First-principles data

SnGa$_2$Te (space group I$\bar{4}$2d, tetragonal)
functional: r2SCAN+rVV10
mass per unit volume: 5.42 g/cm^3
energy relative to competing phases: 41 meV atom⁻¹
cohesive energy per atom: 3.15 eV/atom

RuCoSi$_2$ (space group P2$_1$, monoclinic)
functional: r2SCAN
mass per unit volume: 7.47 g/cm^3
cohesive energy per atom: 5.64 eV/atom